monoclinic Al₂Mn₃Si (space group No. 12) was studied in r²SCAN, where its calculated density equals 5.17 g/cc, its ΔE vs. competing phases equals 25 meV atom⁻¹, its cohesive energy per atom equals 3.90 eV atom⁻¹ and its DOS(EF) equals 0.45 per eV per atom. Within r²SCAN, CoRu3 (space group P-6m2) is found to have a bulk modulus K of 291 GPa. Within r²SCAN, AuIn2GaO5 (space group C2/m) is found to have a calculated density of 7.84 g/cc, a ΔE vs. competing phases of 54 meV atom⁻¹ and a cohesive energy per atom of 4.38 eV atom⁻¹. monoclinic Mo₃As₅ (space group No. 12) was studied in r²SCAN+rVV10, where its theoretical band gap Eg equals 0.00 eV. RhTaO4 (space group I41md) was studied in the RPA on formation and cohesion (on r²SCAN's orbitals), where its ΔEf^RPA equals -2.10 eV atom⁻¹ and its E_coh (RPA) equals 6.03 eV atom⁻¹. The (311) surface of cubic AlMoFe₂ (space group No. 225) was studied in r²SCAN, where its surface energy γ equals 2.66 J m-2. Experiment gives Ta2N (P63/mmc) a cohesive energy of 7.98 eV per atom (atomization enthalpy at 298 K, thermochemical cycle). Experiment gives Ta2N (hexagonal) a density of 15.8 g/cm³. Within r²SCAN, β-Ta₂N is found to have a calculated density of 15.67 g/cc, a cohesive energy per atom of 7.94 eV atom⁻¹ and a DOS(EF) of 0.293 per eV per atom. Within r²SCAN, Cs3Fe2GaO6 (space group P21) is found to have a bulk modulus K of 57 GPa. Within r²SCAN, the (101̄3) surface of trigonal Mo₄W₃Nb₂ (space group No. 164) is found to have an E_vac − EF of 4.58 eV. triclinic Ir₄MnMg₃Ca₆Na₂O₂₄ (space group No. 2) was studied in r²SCAN, where its maximum local magnetic moment equals 2.62 μ_B, its magnetic polarization J equals 0.08 T and its energy change from FM to the most stable non-FM ordering equals -48 meV per magnetic atom. monoclinic Ti₃N₄ (space group No. 12) was studied in r²SCAN, where its average volume per atom equals 12.0 Å³/atom. V2NiH6 (space group C2/m) was studied in r²SCAN, where its average volume per atom equals 6.3 Å³/atom. Within r²SCAN, hexagonal SnInNb₂ (space group No. 187) is found to have a magnetic moment of 0.00 μB/atom. The (101̄3) surface of hexagonal GaPdMn (space group No. 194) was studied in r²SCAN, where its E_vac − EF equals 4.23 eV. orthorhombic NbSeO₄ (space group No. 35) was studied in r²SCAN+rVV10, where its average volume per atom equals 16.1 Å³/atom. Within r²SCAN, rhombohedral Nb₃AlO₆ (space group No. 160) is found to have an enthalpy of formation of -2.69 eV atom⁻¹. Within r²SCAN, tetragonal AlLi₂NF₂ (space group No. 129) is found to have an average volume per atom of 8.1 Å³/atom. trigonal Bi₃In₄Na (space group No. 164) was studied in r²SCAN+rVV10, where its modulus of rigidity equals 11 GPa and its Young modulus equals 28 GPa. monoclinic Y₂Ca₃Sb₄ (space group No. 9) was studied in r²SCAN, where its calculated density equals 4.81 g/cc, its ΔE vs. competing phases equals 24 meV atom⁻¹ and its cohesive energy per atom equals 4.03 eV atom⁻¹. monoclinic MoCu₂O₆ (space group No. 12) was studied in r²SCAN, where its average volume per atom equals 12.7 Å³/atom. orthorhombic BeZnTe₂ (space group No. 33) was studied in r²SCAN+rVV10, where its enthalpy of formation equals -0.49 eV atom⁻¹. kotoite (Mg₃B₂O₆) was studied in diffusion Monte Carlo on cohesion (with LDA's fixed nodes), where its cohesive energy E_coh from diffusion quantum Monte Carlo equals 5.94 eV atom⁻¹. Nb4P3N (space group R-3m) was studied in r²SCAN+rVV10, where its magnetic moment equals 0.00 μB/atom. K3CoO2 (space group Pnma) was studied in HSE, where its theoretical band gap Eg equals 2.91 eV. Within HSE, CaNiGe2O6 (space group C2/c) is found to have a theoretical Eg (direct) of 4.32 eV. CuMg2InSe4 (space group I-42m) was studied in r²SCAN, where its magnetic moment equals 0.00 μB/atom. Within r²SCAN+rVV10, orthorhombic Mo₂SnO₅ (space group No. 47) is found to have a calculated density of 6.65 g/cc, a ΔE vs. competing phases of 294 meV atom⁻¹, a cohesive energy per atom of 5.40 eV atom⁻¹ and a DOS(EF) of 0.26 per eV per atom. Within HSE, orthorhombic GaFeCu₂S₄ (space group No. 17) is found to have a theoretical band gap Eg of 1.64 eV. Sc3O5 (space group P1) was studied in r²SCAN, where its maximum local magnetic moment equals 0.30 μ_B, its magnetic polarization J equals 0.00 T and its energy change from FM to the most stable non-FM ordering equals -6 meV per magnetic atom. Within r²SCAN+U+rVV10, orthorhombic MnCdGeO₄ (space group No. 74) is found to have a bulk modulus K of 158 GPa. monoclinic VSCl (space group No. 12) was studied in r²SCAN+rVV10, where its magnetic moment equals 0.67 μB/atom. tetragonal Sn₂Sc (space group No. 141) was studied in r²SCAN, where its calculated density equals 6.64 g/cc, its ΔE vs. competing phases equals -10 meV atom⁻¹, its cohesive energy per atom equals 3.99 eV atom⁻¹ and its DOS(EF) equals 0.47 per eV per atom.